DFT results

Co(tmeda)(C2H4)Cl adsorbed on Co(0001), tmeda: tetramethylethylenediamine | r²SCAN+rVV10//rev-vdW-DF2 (remark: the same calculation in rev-vdW-DF2 missed its lab check; a bond is so stretched that an adsorbate may be little more than its pieces; its magnetic state may differ from rev-vdW-DF2's; some starts fell apart, so it may be short-lived) | E_f [Co(s)/CH4(g)/NH3(g)/HCl(g)/H2(g) references]: 5.49 eV
AlH(CH3)2* → Al(CH3)2* + H* over Al-terminated Al3Ti(110) in the presence of 3.6 CH3CH(CH3)O per nm², simulation cell of 1.4 nm² in the surface plane | harmonic transition-state theory on optB88-vdW//rev-vdW-DF2 (remark: the same calculation in rev-vdW-DF2 missed its lab check on clean surfaces' barriers; the layer rearranges into a higher form than its reference, and a lower one may exist; the barrier may be too low, as DFT didn't follow the whole path) | log10 of the reactive sticking coefficient at 300 °C, neglecting site blocking by the layer: -4.9
amorphous In-Ga oxide (In:Ga = 1:5), Ga atom (with a share of the trapped electrons; neighbours O at 1.89, 1.95 and 1.97 Å; nearest metal Ga at 2.52 Å; 1.97 Å from the defect) at an O vacancy holding one H (charge -1; as H on metal; the missing O was bonded to 1 In and 2 Ga; nearest metals Ga at 1.3 Å, Ga at 2.0 Å, In at 2.2 Å, Ga at 3.5 Å and Ga at 3.6 Å) | r2SCAN meta-GGA (remark: a learned potential made the glass; metals trap two of the electrons, and in HSE06 such forms are almost never as stable as charge +1) | gain ΔNs in sphere-integrated s-state occupation, referenced to the same atom in the defect-free system: 0.17
substitutional Sn on an Ga site near the amorphous Al2O3/amorphous InGa3Zn2O8 interface, d = 0.7 Å from interface 1 into a-InGa3Zn2O8, local coordination 4 × O | HSE06 hybrid DFT (remark: one site in one model; the glass itself may hold the carrier; includes a wider rearrangement of the stack; not converged with the cell's size; this method missed its lab check) | Et − Ev (+1/-1), a-InGa3Zn2O8: 2.81 eV | depth of the (+1/-1) defect level below the conduction band edge of amorphous InGa3Zn2O8: 0.05 eV | Et − Ev (+1/-1), a-Al2O3: 2.55 eV | depth of the (+1/-1) defect level below the conduction band edge of amorphous Al2O3: 2.88 eV
hydroxylated wurtzite ZnO(10-10), with 3.0 terminal OH, 3.0 bridging OH and 3.0 H2O per nm², reaction O-H* + GaMe3 → O-GaMe2* + CH4 (first ligand exchange), 1.34 nm² cell | transition-state theory on rev-vdW-DF2//r²SCAN+rVV10 (remark: r2SCAN+rVV10 missed its lab check on barriers) | log10 r (r in s⁻¹ per free site), from the gas phase at 1 Torr and 100 °C: 2.0 | log10 r (r in s⁻¹ per free site), from the gas phase at 1 Torr and 200 °C: 1.6 | log10 r (r in s⁻¹ per free site), from the gas phase at 1 Torr and 300 °C: 1.4 | log10 r (r in s⁻¹ per free site), from the gas phase at 1 Torr and 400 °C: 1.2 | base-10 logarithm of the rate constant (s⁻¹) at 100 °C, with the adsorbed state as the initial state: 5.8 | base-10 logarithm of the rate constant (s⁻¹) at 200 °C, with the adsorbed state as the initial state: 7.3
non-crystalline In–Ga–Zn oxide with [In]:[Ga]:[Zn] = 1:2:1, Ga atom (bonded to 4 O; to 5 O without the defect; 3.45 Å from the defect) at interstitial H (charge -1; as a hydroxyl; nearest metals Zn at 2.3 Å, Zn at 2.4 Å, Ga at 2.6 Å, Zn at 2.8 Å and Ga at 3.1 Å) | LAK on r²SCAN geometries (remark: such values missed their lab check; a learned potential made the glass; metals trap two of the electrons, and in HSE06 such forms are almost never as stable as charge +1) | ⁷¹Ga NMR quadrupolar coupling parameter C_Q: 9.0 MHz
bare low-quartz SiO2(0001) closed by Si-O-Si bridges, band of the Si-N stretch of N bonded to two C and Si (mixed with the symmetric N-C stretch of CH3 bonded to N; motion of the slab's own bonds; one mode per cell) at the reacting site after the step SiMe3(NMe2) → SiMe3* + NMe2*, lateral cell size 1.4 nm² | DFT (PBEsol) (remark: not checked against measurements; the product may have lower forms; less sure, as it couples to atoms that were held; rough, from few k-points) | infrared band strength per cell, summed over the two in-plane axes: 30 km/mol
Os_1 on Cu(100) | transition-state theory on PBEsol with r²SCAN+rVV10's prefactor (remark: the same calculation in r2SCAN+rVV10 missed its lab check on barriers; the prefactor is assumed, and may be tenfold off) | site-exchange rate per path with a top-layer atom, 25 °C: 300 s⁻¹ | site-exchange rate per path with a top-layer atom, 100 °C: 31000 s⁻¹ | site-exchange rate per path with a top-layer atom, 250 °C: 6.2e+06 s⁻¹ | site-exchange rate per path with a top-layer atom, 400 °C: 1.2e+08 s⁻¹
the gas-phase protolysis HfF4 + (CH3)3CNH2 → Hf((CH3)3CNH)F3 + HF | collision-limit rate theory on ωB97M-V//ωB97X-D3(BJ) (remark: this method missed its lab check on rates; no saddle was found, and the real rate may be far lower) | log10 k∞ at 100 °C (upper limit, k∞ in cm³ molecule⁻¹ s⁻¹): -23.7 | log10 k∞ at 200 °C (upper limit, k∞ in cm³ molecule⁻¹ s⁻¹): -20.9 | log10 k∞ at 300 °C (upper limit, k∞ in cm³ molecule⁻¹ s⁻¹): -19.0 | log10 k∞ at 400 °C (upper limit, k∞ in cm³ molecule⁻¹ s⁻¹): -17.7
reaction H2O* + O* → 2 OH* on Ni/Si-terminated NiSi(111) precovered with 13.0 O per nm², simulation cell of 1.16 nm² in the surface plane | optB88-vdW//rev-vdW-DF2 (remark: the same calculation in rev-vdW-DF2 missed its lab check on clean surfaces' barriers; the surface itself rearranges; the layer rearranges into a lower form than its reference; an adsorbed state may be short-lived; the layer has a lower arrangement that the search missed; may include a further rebuilding of the surface; the products may have a lower form, or attract; the top lies below the separated reactants or products) | reverse barrier referenced to the products adsorbed separately: -0.60 eV
bond-breaking step CCHCHCHCHC* → CCHCHCHCC* + H* on nitrogen-precovered iridium (111), 3.9 N nm⁻², simulation cell of 1.03 nm² in the surface plane | harmonic transition-state theory on optB88-vdW//rev-vdW-DF2 (remark: the same calculation in rev-vdW-DF2 missed its lab check on clean surfaces' barriers; the layer rearranges into a higher form than its reference, and a lower one may exist) | log₁₀ of the forward rate constant kf (s⁻¹) at 200 °C: -0.5 | log₁₀ of the forward rate constant kf (s⁻¹) at 300 °C: 2.0 | log₁₀ of the forward rate constant kf (s⁻¹) at 400 °C: 3.9
the reaction Ti(CH3CH(CH3)O)4* → Ti(CH3CH(CH3)O)3* + CH3CH(CH3)O* on Si/Ti-terminated C54-TiSi2(131) (axes a < b < c) | RPBE//rev-vdW-DF2 (remark: the barrier may be too low, as DFT didn't follow the whole path) | ETS − EIS, with the adsorbed reactant as initial state: 0.02 eV | saddle-point energy with respect to the gaseous reactant: -1.03 eV
reaction Rh(CH3C(O)CHC(CH2)O)(acac)2* → Rh(acac)2* + CH3C(O)CHC(CH2)O* on Rh(111) precovered with 23.5 B per nm², 1.57 nm² cell, acac: acetylacetonate | harmonic transition-state theory on RPBE//rev-vdW-DF2 (remark: the surface itself rearranges; the layer rearranges into a higher form than its reference, and a lower one may exist; the layer has a lower arrangement that the search missed; counts from the reactant's rearranged layer; the search may have missed a lower arrangement of the layer) | 300 °C reverse rate constant per site at unit coverages, log10(k/s⁻¹): -6.5
orthorhombic titanium monosilicide (Pnma, no. 62), Ge interstitial defect (Ge_i) | RPBE on r²SCAN geometries (remark: not checked against measurements; it pushes an atom of Si off its site) | E_sol(Ge) vs. bulk Ge: 4.09 eV
calcium and silicon co-doped AlN, hexagonal BN-like polymorph with planarity enforced, 16.7% and 16.7% of cation sites respectively, film constrained in plane to the (0001) net of the wurtzite phase, equibiaxial strain -1%, alloy modeled by one Al32Ca8Si8N48 SQS | DFT-LDA (remark: the same calculation in HSE06 missed its lab check) | computed VBM–CBM gap (counting any defect levels): 2.26 eV
orthorhombic hafnium(IV) oxide (Pca21, no. 29), complex formed by Si on the Hf site and Y on the Hf site (Si_Hf–Y_Hf), ground-state structure at each charge state q | HSE06 hybrid DFT (remark: not checked against measurements) | change in charged-state formation energy at EF = VBM, q = -1, hydrostatic ΔV/V = -1.5%: 185 meV | change in charged-state formation energy at EF = VBM, q = -1, hydrostatic ΔV/V = +1.5%: -195 meV | formation energy at -2% (001) biaxial strain relative to the unstrained crystal, charge state -1, Fermi level at the valence band maximum: 294 meV | formation energy at +2% (001) biaxial strain relative to the unstrained crystal, charge state -1, Fermi level at the valence band maximum: -560 meV | strain-induced shift in formation energy for charge state q = -1 with EF at the valence band maximum, uniaxial stress along [100], ε = -1%: 69 meV | strain-induced shift in formation energy for charge state q = -1 with EF at the valence band maximum, uniaxial stress along [100], ε = +1%: -103 meV